Ga2 Pt2 Y1 (P4/nmm) by r2SCAN -> Re ε<sub>r</sub> at 633 nm wavelength -6.0, imaginary dielectric function ε<sub>2</sub>(633 nm) 13
Ag1 Co2 F8 Zn1 (Cmmm) by r2SCAN+U -> average volume of silver atoms by Bader partitioning 15.1 Å^3, average volume of zinc atoms by Bader partitioning 8.5 Å^3, average volume of cobalt atoms by Bader partitioning 9.4 Å^3, average volume of fluorine atoms by Bader partitioning 13.1 Å^3
Fe2 Na3 O6 (C2) by r2SCAN+U shifted to the HSE06 gap -> principal index of refraction at λ = 589 nm with vibration direction 48° from c 2.30, real part of the refractive index at 589 nm with the electric field 29° off the a axis 2.62, refractive index at 589 nm for light polarized along b 3.34
Ca2 In1 O5 Sc1 (Cmc2<sub>1</sub>) by r2SCAN shifted to the HSE06 gap -> real part of the refractive index for E ∥ a at 589 nm 1.96, refractive index at 589 nm for light polarized along b 1.94, RI at 589 nm (along c) 1.93